Nb3MoSeS7 (R3m)
functional: r2SCAN+rVV10
Nb 4d electron count per atom (filled states): 4.0
Mo 4d electron count per atom (filled states): 5.1
Mo 4d-band center vs. EF (occupied states): -3.11 eV
Se 4p electron count per atom (filled states): 4.2
Se 4p-band center vs. EF (occupied states): -3.45 eV
S 3p electron count per atom (filled states): 4.4

C10H8O5 (P-1)
functional: r2SCAN+rVV10
E_f: -0.4 eV/atom

FrNpF6 (R-3)
functional: DFT (r2SCAN)
energy separation to the next valence band of the same spin: 0.45 eV
energy distance to the opposite-spin VBM: 2.57 eV

InCr(BF4)2 (C2/m)
functional: hybrid DFT (HSE06)
theoretical band gap: 1.2 eV